Computed values

clean r-TiO<sub>2</sub>(110), reaction H2S → SH* + H* (dissociative adsorption), surface supercell of 1.15 nm² / HSE06-D3(BJ)//r2SCAN+rVV10 (remark: not checked against measurements; sensitive to the slab's thickness) / pre-reaction adsorption energy, negative when bound: -0.90 eV / reaction energy relative to the separated reactants: -1.15 eV
bixbyite-structure Y<sub>2</sub>O<sub>3</sub>(111) fluorinated to 3.1 F per nm², ligand transfer F* + AlCl(CH3)2 → CH3* + AlFCl(CH3), which hands CH3 to a top Y atom (originally bonded to 3 O and 3 F), cell area 1.94 nm² / r2SCAN+rVV10 (remark: not checked against measurements; the ligand ends on another atom) / reaction energy from the separated reactants to the separated products: 0.92 eV
fluorine-modified germanium (100) (starting surface: clean, p(2×2) asymmetric dimers, amount added: 4.7 atoms/nm²), recoil ejection of GeF from the surface, recoil: 6.046 eV to whole GeF, direction: outward normal, Ge-Ge bonds to surface: 3, depth of group's Ge below highest atom: 1.64 Å, cell: 1.28 nm², temperature: 0 K, one trajectory / r2SCAN molecular dynamics / PE gain (t = 15.45 fs): 0.79 eV / PE gain (t = 32.18 fs): 2.25 eV / PE gain (t = 51.3 fs): 3.11 eV / PE gain (t = 74.18 fs): 3.28 eV / PE gain (t = 100.33 fs): 3.41 eV / PE gain (t = 129.75 fs): 3.90 eV
the reaction Ru(MeCp)2* + H* → Ru(MeCp)* + MeCpH* on Ru(0001) precovered with 10.1 H per nm², 1.59 nm² cell, MeCpH: 1-methylcyclopentadiene / harmonic transition-state theory on optB88-vdW//rev-vdW-DF2 (remark: the same calculation in rev-vdW-DF2 missed its lab check on clean surfaces' barriers; the search may have missed a lower arrangement of the layer; the path may rise further; only an estimate, as no saddle converged; may be too fast, as any rise to the separated fragments isn't counted) / log10(k<sub>f</sub>/s⁻¹) at 200 °C, per site at unit coverages: 0.7 / log10(k<sub>f</sub>/s⁻¹) at 300 °C, per site at unit coverages: 2.8 / log10(k<sub>f</sub>/s⁻¹) at 400 °C, per site at unit coverages: 4.2
gaseous SiF3I, name: trifluoroiodosilane / binary-encounter-Bethe (BEB) theory on G0W0 levels//ωB97X-D3(BJ) (remark: not checked against measurements) / total electron ionization cross section at 12 eV: 0.291 Å² / total electron ionization cross section at 15 eV: 1.28 Å² / total electron ionization cross section at 20 eV: 3.13 Å² / total electron ionization cross section at 30 eV: 6.38 Å² / total electron ionization cross section at 50 eV: 9.19 Å² / total electron ionization cross section at 70 eV: 9.98 Å²
Cu on Si's site near the interface of SiO2 on Si(001), 3.6 Å into the Si from interface 1 / TASK (remark: one site in one model; shallow levels aren't counted) / charge state of lowest formation energy with E<sub>F</sub> at the silicon valence band edge: 0.00 e / stable charge state with the Fermi level at the conduction band minimum of Si: -1 e
rutile TiO2 with 1 Al for Ti and 1 interstitial H in 8 formula units, lowest arrangement found, (101) film clamped to the lattice of IrO2, space group P1 / r2SCAN+rVV10 (remark: not checked against measurements; for one orientation of the dopants; the film keeps a shear from its dopants' order) / in-plane lattice-mismatch strain via basal parameter a (negative if compressive): -2.29 % / ε<sub>in</sub>-plane imposed through lattice constant c (tensile strain positive): 7.42 %
the reaction CH3C(CH)NC* → CH3CCH* + CN* on Ni/Si-terminated NiSi(111) / harmonic transition-state theory on r2SCAN+rVV10//rev-vdW-DF2 (remark: the same calculation in rev-vdW-DF2 missed its lab check on barriers) / log10 of the reverse rate constant in s⁻¹ at 300 °C, per site at unit coverages: 0.4
zinc-blende SiGe [F-43m, No. 216], Ag<sub>Si</sub> center, an ordered alloy, charge +1, spin 1, about Cs symmetry, nucleus: Ge with 3 Si at 2.37 to 2.40 Å and 1 Ag at 2.53 Å, 4.16 Å from the atom with the most spin, mean of 2 alike / r2SCAN on HSE06 geometries (remark: the isotropic part lacks core polarization) / ⁷³Ge isotropic HF parameter a: -16.1 MHz / anisotropic ⁷³Ge hyperfine coupling constant b (A∥ = a + 2b): -6.37 MHz
abstraction reaction WCl<sub>6</sub> + GeH<sub>3</sub> → WCl<sub>5</sub> + GeH<sub>3</sub>Cl in the gas phase / PBE0-D3(BJ)//ωB97X-D3(BJ) (remark: the same calculation in ωB97M-V missed its lab check on transition metals' reaction enthalpies; strong spin-orbit coupling is left out) / enthalpy of reaction at 298 K: -185.9 kJ mol⁻¹
thermal ALD of MoSi<sub>2</sub> on Mo/Si-terminated tetragonal MoSi<sub>2</sub>(110) from MoF<sub>5</sub>, then Si<sub>2</sub>Cl<sub>6</sub>, then H<sub>2</sub>, doses: 10 Pa for 2 s then 100 Pa for 10 s then 100 Pa for 10 s, with 5 s purges / a mean-field microkinetic model on RPBE//rev-vdW-DF2 (worse than guessing on published processes) (remark: this model missed its lab check; growth from the precursor alone may be false; some by-products' volatility is assumed; etching; that may be false, as this functional puts deposition too far uphill; the amount may depend on the film's assumed reach; etching may be this functional's error) / net Mo GPC at 400 °C: -2.2 atoms/nm² / net Si GPC at 400 °C: -4.4 atoms/nm²
silicon (100) surface in the 2×1 reconstruction with one fluorine atom bonded to each dimer atom, C atom (bonded to H, 2 C and O) of intact adsorbed AlMe2(OiPr), at a coverage of 0.85/nm² / r2SCAN on r2SCAN+rVV10 geometries (remark: at best metastable, as a reacted form is lower) / Q<sub>Bader</sub> of C (ground state): 0.35 e